According to SevenNet-l3i5 (machine-learned potential), tetragonal Ag₅SbO₄Se in P4/nmm has a volume of 18.4 Å^3/atom.

According to DFT (PBEsol), tetragonal Al₄GaCu₅ in P4/mmm has a bulk modulus of 124 GPa.

According to rev-vdW-DF2, tetragonal LiRbSe in P4/nmm (uniaxial [100] strain of -1.2%) (remark: without LO-TO splitting) has a highest phonon wavenumber at q = 0 (without LO–TO splitting) of 371 cm⁻¹.

At the DFT (PBEsol) level, cubic SnCdLi₂ in F-43m shows a volume of 18.8 Å^3/atom.

According to DFT (PBEsol), orthorhombic ZnMn₂Hf₂ in Immm has an electronic density of states near the Fermi level (within about 0.2 eV) of 1.098 states/eV per atom.

According to PBEsol+U, hexagonal Al₃Cu₂Eu in P6/mmm has a near-E_F spin polarization of 4.07 % and a largest on-site spin moment of 6.679 μB.

At the DFT (PBEsol) level, rhombohedral In₂ScYN₄ in R3m (under biaxial strain of +3% in the (0001) plane, other dimensions fixed) shows an electron effective mass of 0.19 m_e.

At the PET-OMat-S (machine-learned potential) level, rhombohedral Ga₄B₃N₆Sb in R3m shows a single-crystal elastic constant C11 of -61.34 GPa, a single-crystal elastic constant C12 of 416.8 GPa, a single-crystal elastic constant C13 of 93.90 GPa, a single-crystal elastic constant C33 of 292.0 GPa and a single-crystal elastic constant C44 of 38.63 GPa.

At the MACE-MPA-0 (machine-learned potential) level, CoCu3Al2 in P4mm (remark: without LO-TO splitting) shows a highest phonon wavenumber at q = 0 (without LO–TO splitting) of 286 cm⁻¹.

According to BEEF-vdW, rhombohedral NiBaCl₆ in R-3m has a volume of 26.8 Å^3/atom.

At the DFT (PBEsol) level, Li2CrF4 in C2/m shows a total magnetic moment per atom of 0.00 μ_B/atom.

At the PET-OMat-S (machine-learned potential) level, orthorhombic MnNiSb₂O₈ in Cmmm shows a bulk modulus of 173 GPa.

According to MACE-MPA-0 (machine-learned potential), SiSeS in Pm (remark: doubtful: it includes the strain energy of another functional's geometry) has an energy per atom referenced to the Pbcm-ordered phase with 33% unlike pairs of -5.071 meV atom⁻¹.

According to PBEsol+DMFT, orthorhombic Pd₃Pt₂CoMn₂ in Amm2 has a largest long-lived d-shell local moment in the paramagnetic state of 3.883 μB and a largest instantaneous d-electron local moment of 3.993 μB.

At the MACE-MPA-0 (machine-learned potential) level, tetragonal Zn₄PbS₃Te₂ in I4/mmm shows a volume of 23.0 Å^3/atom.

At the r2SCAN+rVV10 level, trigonal PbInIO₆ in P312 shows a volume of 14.6 Å^3/atom.